DFT results

Within DFT-PBEsol, a Sn substitutional on Ir (Sn_{Ir}) in A15 Nb3Ir (substituted fraction x = 1/8) is found to have a near-Fermi-level density of states (DOS, window half-width ≈ 0.4 eV) of 0.812 states/eV per atom.

Within rVV10, Pu2Pt2In (space group P4/mbm) (remark: not the ground state) is found to have a near-Fermi-level density of states (DOS, window half-width ≈ 0.4 eV) of 2.432 states/eV per atom, a spin polarisation near the Fermi level of 76.05 % and a largest on-site spin moment of 4.831 Bohr magnetons.

Within DFT (r2SCAN), monoclinic Ge5SiC2 (space group Pm) is found to have a near-Fermi-level density of states (DOS, window half-width ≈ 0.4 eV) of 0.137 states/eV per atom.

Within optB88-vdW, a Hg substitutional on Zn (Hg_{Zn}) (9-fold site) in monoclinic Y3Zn4Al7 (space group C2/m) (substituted fraction x = 1/12) is found to have a near-Fermi-level density of states (DOS, window half-width ≈ 0.4 eV) of 0.371 states/eV per atom.

In experiments on Mn3SnN (T1 tetragonal (c/a > 1)), the ordered moment is 3.5 μB (for Mn, Mn(III) site, approximate, preliminary data, neutron diffraction). Mn3SnN (space group Pm-3m) was studied in DFT (LDA), where its near-Fermi-level density of states (DOS, window half-width ≈ 0.4 eV) equals 0.974 states/eV per atom, its spin polarisation near the Fermi level equals -26.28 % and its largest on-site spin moment equals 0.760 Bohr magnetons.

Within PBEsol+SOC, tetragonal Co2VSi2 (space group I4/mmm) is found to have a near-Fermi-level density of states (DOS, window half-width ≈ 0.4 eV) of 0.871 states/eV per atom.

Within BEEF-vdW, S substituting for B in Zr2B (space group R-3m) (1 in 8) is found to have a near-Fermi-level density of states (DOS, window half-width ≈ 0.4 eV) of 0.753 states/eV per atom.

A W substitutional on Ti (W_{Ti}) (site 2 of 2) in monoclinic TiTaC2 (space group P2/m) (substituted fraction x = 1/6) was studied in SOGGA, where its near-Fermi-level density of states (DOS, window half-width ≈ 0.4 eV) equals 0.324 states/eV per atom.

Within hybrid DFT (HSE06), trigonal HfZrCN (space group P3m1) is found to have a near-Fermi-level density of states (DOS, window half-width ≈ 0.4 eV) of 0.187 states/eV per atom.

orthorhombic SnGe13 (space group Imm2) was studied in hybrid DFT (HSE06), where its near-Fermi-level density of states (DOS, window half-width ≈ 0.4 eV) equals 0.011 states/eV per atom.

Within BEEF-vdW, Re substituting for Y in YSi2 (space group P6/mmm) (12.5% Re) is found to have a near-Fermi-level density of states (DOS, window half-width ≈ 0.4 eV) of 0.410 states/eV per atom.

A neutral Y-on-Cu antisite defect (Y_{Cu}) in A-site-ordered perovskite YCr4Cu3O12 (40-atom simulation cell) was studied in DFT (r2SCAN) (remark: doubtful), where its near-Fermi-level density of states (DOS, window half-width ≈ 0.4 eV) equals 0.298 states/eV per atom, its spin polarisation near the Fermi level equals 87.34 %, its net magnetic moment of the simulation cell (spin only) equals 14 Bohr magnetons and its largest on-site spin moment equals 2.021 Bohr magnetons.

LaPtGa2Ge (space group Fmm2) was studied in DFT (LDA), where its near-Fermi-level density of states (DOS, window half-width ≈ 0.4 eV) equals 0.355 states/eV per atom.

Y8Sb3Te4 (space group C2/m) was studied in DFT-PBEsol, where its near-Fermi-level density of states (DOS, window half-width ≈ 0.4 eV) equals 0.465 states/eV per atom.

A neutral vacancy on the Mg sublattice (V_{Mg}) (4-fold site) in triclinic Mg5Ga4Al4 (space group P-1) (26-atom simulation cell) was studied in hybrid DFT (HSE06), where its near-Fermi-level density of states (DOS, window half-width ≈ 0.4 eV) equals 0.368 states/eV per atom.

In experiments on Co2MnGa (Fm-3m), the ordered moment is 3 μB (L21, for Mn). Heusler Co2MnGa was studied in WC, where its near-Fermi-level density of states (DOS, window half-width ≈ 0.4 eV) equals 0.722 states/eV per atom, its spin polarisation near the Fermi level equals 56.96 % and its largest on-site spin moment equals 2.641 Bohr magnetons.

Within TPSS, ZrTa4Nb3N8 (space group P3m1) (remark: doubtful) is found to have a near-Fermi-level density of states (DOS, window half-width ≈ 0.4 eV) of 0.246 states/eV per atom.

A Ti substitutional on Hf (Ti_{Hf}) (3-fold site) in hexagonal Hf4SeS (space group P-6m2) (substituted fraction x = 1/16) was studied in DFT-PBEsol, where its near-Fermi-level density of states (DOS, window half-width ≈ 0.4 eV) equals 0.492 states/eV per atom.

A neutral Sb-on-Pt antisite defect (Sb_{Pt}) (6-fold site) in tetragonal CaPt7Sb2P2 (space group I4/mmm) (24-atom simulation cell) was studied in hybrid DFT (HSE06) (remark: doubtful: the average over energy may be far from the value at the Fermi level itself, and can even change the other way), where its near-Fermi-level density of states (DOS, window half-width ≈ 0.4 eV) equals 0.304 states/eV per atom.

Within DFT (LDA), an As substitutional on Ge (As_{Ge}) (site 2 of 3) in tetragonal Ca2ZrPt3Ge4 (space group P-4m2) (25% As doping) is found to have a near-Fermi-level density of states (DOS, window half-width ≈ 0.4 eV) of 0.443 states/eV per atom.

Within GAM, Ta substituting for Nb in Sr3Nb2O7 (space group I4/mmm) (1 in 4) is found to have a near-Fermi-level density of states (DOS, window half-width ≈ 0.4 eV) of 0.261 states/eV per atom.

tetragonal Pd5SnSe (space group P4/mmm) was studied in DFT-PBEsol, where its near-Fermi-level density of states (DOS, window half-width ≈ 0.4 eV) equals 0.570 states/eV per atom.

Within vdW-DF2, a Co substitutional on Rh (Co_{Rh}) in rhombohedral Hf2Ti3Rh (space group R-3m) (substituted fraction x = 1/4) is found to have a near-Fermi-level density of states (DOS, window half-width ≈ 0.4 eV) of 1.341 states/eV per atom.

Within M06-SX, an In substitutional on Ge (In_{Ge}) (9-fold site) in hexagonal LaNi6Ge4 (space group P-6m2) (substituted fraction x = 1/12) is found to have a near-Fermi-level density of states (DOS, window half-width ≈ 0.4 eV) of 0.339 states/eV per atom.

Co substituting for Ir in Ba6IrPt2 (space group R-3) (1 in 4) was studied in DFT (r2SCAN), where its near-Fermi-level density of states (DOS, window half-width ≈ 0.4 eV) equals 0.697 states/eV per atom.

Within DFT (r2SCAN), a Mg substitutional on Ca (Mg_{Ca}) in C15 CaRh2 (substituted fraction x = 1/8) is found to have a near-Fermi-level density of states (DOS, window half-width ≈ 0.4 eV) of 0.860 states/eV per atom.

Within DFT-PBEsol, a Si substitutional on Ge (Si_{Ge}) (3-fold site) in monoclinic La3Co2Ge4 (space group C2/m) (substituted fraction x = 1/12) is found to have a near-Fermi-level density of states (DOS, window half-width ≈ 0.4 eV) of 0.653 states/eV per atom.

Within hybrid DFT (HSE06), a neutral vacancy on the Zn sublattice (V_{Zn}) (next to 4 Al and 8 Zn) in monoclinic Zn7Al (space group C2/m) (32-atom simulation cell) is found to have a near-Fermi-level density of states (DOS, window half-width ≈ 0.4 eV) of 0.278 states/eV per atom.

Ti4GaN2 (space group Cmcm) was studied in r2SCAN+SOC, where its near-Fermi-level density of states (DOS, window half-width ≈ 0.4 eV) equals 0.446 states/eV per atom.

Within DFT (r2SCAN), a neutral Si-on-Sn antisite defect (Si_{Sn}) (next to 1 C) in triclinic Sn2Si4C3Ge3 (space group P1) (24-atom simulation cell) is found to have a near-Fermi-level density of states (DOS, window half-width ≈ 0.4 eV) of 0.138 states/eV per atom.

A neutral vacancy on the Al sublattice (V_{Al}) (site 4 of 5) in tetragonal Sr2AuAl7 (space group P4mm) (40-atom simulation cell) was studied in r2SCAN+SOC, where its near-Fermi-level density of states (DOS, window half-width ≈ 0.4 eV) equals 0.316 states/eV per atom.

A neutral Zn-on-Zr antisite (next to 1 Hf, 12 Zn and 3 Zr) in HfZr2NbZn8 (space group Cm) (36-atom cell) was studied in DFT-PBEsol, where its near-Fermi-level density of states (DOS, window half-width ≈ 0.4 eV) equals 0.783 states/eV per atom.